We ran LDA on ScTe4Y [C2/c, #15] (remark: doubtful: it includes the strain energy of another functional's geometry) and found that its mixing enthalpy with respect to Immm ScTe2 and Immm YTe2 is 27.32 meV/atom.